At the DFT-LDA level, polar orthorhombic (Pca2_1) HfO2, La on 12.5% of cation sites, Si on 6.25% of cation sites, compensating O vacancies on 3.12% of O sites (fully relaxed (zero stress), one Hf26La4Si2O62 SQS realization, single ferroelectric domain, Voigt axes 1 ∥ long lattice vector and 3 ∥ P counted from fluorite) (remark: not checked against measurements) shows a d33 piezoelectric coefficient of -2.3 pm/V, a d31 piezoelectric coefficient of 4.9 pm/V, a d32 piezoelectric coefficient of -1.8 pm/V, a d15 piezoelectric coefficient of 14.8 pm/V, a d24 piezoelectric coefficient of 57.4 pm/V and an effective piezoelectric coefficient d33,f of a clamped film along c of -1.65 pm/V.

At the r2SCAN+rVV10 level, wurtzite GaN co-doped with Be (4.17% of cation sites) and Ge (4.17% of cation sites) (σ = 0, monodomain, single SQS configuration, Ga44Be2Ge2N48) (remark: this method missed its lab check) shows a d33 piezoelectric coefficient of 2.5 pm/V, a d31 piezoelectric coefficient of -1.3 pm/V, a d15 piezoelectric coefficient of -2.9 pm/V and an effective piezoelectric coefficient d33,f of a clamped film along c of 1.84 pm/V.

According to r2SCAN meta-GGA, polar o-phase ZrO2 (Pca2_1) doped with Sr on 3.12% of cation sites, with 1.56% of the O sites vacant for charge compensation and a further 3.12% vacant uncompensated (fully relaxed (zero stress), one Zr31SrO61 SQS realization, single ferroelectric domain, Voigt axes 1 ∥ long lattice vector and 3 ∥ P counted from fluorite) (remark: not checked against measurements) has a d33 piezoelectric coefficient of -2.9 pm/V, a d31 piezoelectric coefficient of -2.0 pm/V, a d32 piezoelectric coefficient of -3.1 pm/V, a d15 piezoelectric coefficient of -2.9 pm/V, a d24 piezoelectric coefficient of 8.4 pm/V and an effective piezoelectric coefficient d33,f of a clamped film along c of -4.59 pm/V.

At the DFT-LDA level, polar orthorhombic (Pca21) Hf0.5Zr0.5O2 with Y on 12.5% of the cation sites and Mo on 6.25% of the cation sites (stress-free, one quasi-random Hf13Zr13Y4Mo2O64 cell, single domain, axis 1 the long one and 3 along the polarization as counted from fluorite) (remark: not checked against measurements) shows a d33 piezoelectric coefficient of -3.8 pm/V, a d31 piezoelectric coefficient of -2.4 pm/V, a d32 piezoelectric coefficient of -2.4 pm/V, a d15 piezoelectric coefficient of -2.7 pm/V, a d24 piezoelectric coefficient of 9.7 pm/V and an effective piezoelectric coefficient d33,f of a clamped film along c of -5.38 pm/V.

At the HSE06 hybrid DFT level, polar orthorhombic (Pca21) Hf0.5Zr0.5O2 with Al on 6.25% of the cation sites and Cl on 3.12% of the anion sites (stress-free, one quasi-random Hf15Zr15Al2O62Cl2 cell, single domain, axis 1 the long one and 3 along the polarization as counted from fluorite) (remark: not checked against measurements; uncertain, as one strain is very soft) shows a d33 piezoelectric coefficient of -3.3 pm/V, a d31 piezoelectric coefficient of -13.5 pm/V, a d32 piezoelectric coefficient of -1.6 pm/V, a d15 piezoelectric coefficient of -13.6 pm/V and a d24 piezoelectric coefficient of 2.6 pm/V.

According to DFT-LDA, polar orthorhombic (Pca21) Hf0.5Zr0.5O2 with Sc on 3.12% of the cation sites and H on 1.56% of the anion sites (fully relaxed (zero stress), one Zr16Hf15ScO63H SQS realization, single ferroelectric domain, Voigt axes 1 ∥ long lattice vector and 3 ∥ P counted from fluorite) (remark: not checked against measurements) has a d33 piezoelectric coefficient of -2.8 pm/V, a d31 piezoelectric coefficient of -1.0 pm/V, a d32 piezoelectric coefficient of -2.4 pm/V, a d15 piezoelectric coefficient of -1.7 pm/V, a d24 piezoelectric coefficient of 7.9 pm/V and an effective piezoelectric coefficient d33,f of a clamped film along c of -3.99 pm/V.

At the DFT (PBEsol) level, Zn0.67Mg0.33O (wurtzite), Be content 4.17% of cation sites (σ = 0, monodomain, single SQS configuration, Zn30Mg16Be2O48) (remark: the same calculation in r2SCAN+rVV10 missed its lab check) shows a d33 piezoelectric coefficient of 14.0 pm/V, a d31 piezoelectric coefficient of -6.5 pm/V, a d15 piezoelectric coefficient of -10.9 pm/V and an effective piezoelectric coefficient d33,f of a clamped film along c of 7.05 pm/V.

According to r2SCAN meta-GGA, polar orthorhombic (Pca21) HfO2 with Al on 6.25% of the cation sites and H on 3.12% of the anion sites (stress-free, one quasi-random Hf30Al2O62H2 cell, single domain, axis 1 the long one and 3 along the polarization as counted from fluorite) (remark: not checked against measurements) has a d33 piezoelectric coefficient of -2.4 pm/V, a d31 piezoelectric coefficient of -4.2 pm/V, a d32 piezoelectric coefficient of -1.5 pm/V, a d15 piezoelectric coefficient of -4.7 pm/V, a d24 piezoelectric coefficient of 6.4 pm/V and an effective piezoelectric coefficient d33,f of a clamped film along c of -4.04 pm/V.

According to DFT (PBEsol), polar orthorhombic (Pca21) ZrO2 with Tm on 6.25% of the cation sites and compensating vacancies on 1.56% of the O sites (stress-free, one quasi-random Zr30Tm2O63 cell, single domain, axis 1 the long one and 3 along the polarization as counted from fluorite) (remark: not checked against measurements) has a d33 piezoelectric coefficient of -2.3 pm/V, a d31 piezoelectric coefficient of -1.2 pm/V, a d32 piezoelectric coefficient of -3.2 pm/V, a d15 piezoelectric coefficient of -2.4 pm/V, a d24 piezoelectric coefficient of 9.9 pm/V and an effective piezoelectric coefficient d33,f of a clamped film along c of -3.79 pm/V.

According to DFT-LDA, Eu-substituted polar orthorhombic ZrO2 with Eu on 6.25% of cation sites and 1.56% of the O sites vacant to compensate it (fully relaxed (zero stress), one Zr30Eu2O63 SQS realization, single ferroelectric domain, Voigt axes 1 ∥ long lattice vector and 3 ∥ P counted from fluorite) (remark: not checked against measurements) has a d33 piezoelectric coefficient of -3.3 pm/V, a d31 piezoelectric coefficient of 7.0 pm/V, a d32 piezoelectric coefficient of -5.9 pm/V, a d15 piezoelectric coefficient of 1.6 pm/V, a d24 piezoelectric coefficient of 14.3 pm/V and an effective piezoelectric coefficient d33,f of a clamped film along c of -3.03 pm/V.

According to DFT-LDA, polar orthorhombic (Pca21) ZrO2 with La on 6.25% of the cation sites, Sc on 6.25% of the cation sites and compensating vacancies on 3.12% of the O sites (stress-free, one quasi-random Zr28La2Sc2O62 cell, single domain, axis 1 the long one and 3 along the polarization as counted from fluorite) (remark: not checked against measurements; a more distorted form of the stress-free polar phase is lower) has a d33 piezoelectric coefficient of -3.6 pm/V, a d31 piezoelectric coefficient of 2.2 pm/V, a d32 piezoelectric coefficient of -3.6 pm/V, a d15 piezoelectric coefficient of 0.6 pm/V, a d24 piezoelectric coefficient of 10.9 pm/V and an effective piezoelectric coefficient d33,f of a clamped film along c of -4.19 pm/V.

According to DFT-LDA, polar orthorhombic (Pca21) HfO2 with Ba on 3.12% of the cation sites and W on 3.12% of the cation sites (stress-free, one quasi-random Hf30BaWO64 cell, single domain, axis 1 the long one and 3 along the polarization as counted from fluorite) (remark: not checked against measurements) has a d33 piezoelectric coefficient of -3.2 pm/V, a d31 piezoelectric coefficient of -3.2 pm/V, a d32 piezoelectric coefficient of -1.1 pm/V, a d15 piezoelectric coefficient of -1.9 pm/V, a d24 piezoelectric coefficient of 8.7 pm/V and an effective piezoelectric coefficient d33,f of a clamped film along c of -4.71 pm/V.

According to HSE06 hybrid DFT, Ca-substituted polar orthorhombic Hf0.25Zr0.75O2 with Ca on 6.25% of cation sites and 3.12% of the O sites vacant to compensate it (fully relaxed (zero stress), one Zr23Hf7Ca2O62 SQS realization, single ferroelectric domain, Voigt axes 1 ∥ long lattice vector and 3 ∥ P counted from fluorite) (remark: not checked against measurements) has a d33 piezoelectric coefficient of -0.9 pm/V, a d31 piezoelectric coefficient of -2.4 pm/V, a d32 piezoelectric coefficient of -3.0 pm/V, a d15 piezoelectric coefficient of -3.5 pm/V, a d24 piezoelectric coefficient of 6.3 pm/V and an effective piezoelectric coefficient d33,f of a clamped film along c of -2.53 pm/V.

According to r2SCAN+rVV10, polar orthorhombic (Pca21) ZrO2 with Ca on 3.12% of the cation sites and W on 3.12% of the cation sites (fully relaxed (zero stress), one Zr30CaWO64 SQS realization, single ferroelectric domain, Voigt axes 1 ∥ long lattice vector and 3 ∥ P counted from fluorite) (remark: not checked against measurements) has a d33 piezoelectric coefficient of -2.8 pm/V, a d31 piezoelectric coefficient of -4.1 pm/V, a d32 piezoelectric coefficient of -2.9 pm/V, a d15 piezoelectric coefficient of -3.4 pm/V, a d24 piezoelectric coefficient of 8.7 pm/V and an effective piezoelectric coefficient d33,f of a clamped film along c of -4.89 pm/V.

According to r2SCAN+rVV10, polar orthorhombic (Pca21) HfO2 with Ca on 3.12% of the cation sites and Ta on 6.25% of the cation sites (fully relaxed (zero stress), one Hf29Ta2CaO64 SQS realization, single ferroelectric domain, Voigt axes 1 ∥ long lattice vector and 3 ∥ P counted from fluorite) (remark: not checked against measurements) has a d33 piezoelectric coefficient of -2.0 pm/V, a d31 piezoelectric coefficient of -2.8 pm/V, a d32 piezoelectric coefficient of -1.8 pm/V, a d15 piezoelectric coefficient of -2.3 pm/V, a d24 piezoelectric coefficient of 6.9 pm/V and an effective piezoelectric coefficient d33,f of a clamped film along c of -3.46 pm/V.

According to DFT-LDA, wurtzite GaN with Zn on 12.5% of the cation sites and Ge on 12.5% of the cation sites (stress-free, one quasi-random Ga36Zn6Ge6N48 cell, single domain) (remark: the same calculation in r2SCAN+rVV10 missed its lab check) has a d33 piezoelectric coefficient of 2.7 pm/V, a d31 piezoelectric coefficient of -1.5 pm/V, a d15 piezoelectric coefficient of -3.5 pm/V and an effective piezoelectric coefficient d33,f of a clamped film along c of 1.96 pm/V.

According to DFT-LDA, w-ZnO with 4.17% Ce and 4.17% compensating vacancies on the cation sublattice (σ = 0, monodomain, single SQS configuration, Zn44Ce2O48) (remark: the same calculation in r2SCAN+rVV10 missed its lab check) has a d33 piezoelectric coefficient of 11.0 pm/V, a d31 piezoelectric coefficient of -5.9 pm/V, a d15 piezoelectric coefficient of -14.4 pm/V and an effective piezoelectric coefficient d33,f of a clamped film along c of 5.17 pm/V.